Formula	Symmetry	Case	Functional	Remark	Quadrupolar coupling constant C_Q of chlorine-35 [MHz]	Spin density integrated over the atom's Voronoi cell [electrons]
α-Al2O3	R-3c	Cl on O's site next to F on O's site, charge -1, spin 1/2, about C1 symmetry, nucleus: Cl with 4 Al at 2.20 to 2.43 Å and 1 F at 2.37 Å, part of the defect, 2.43 Å from the atom with the most spin	PBEsol on HSE06 geometries	this charge is never the stable one	15.2	0.025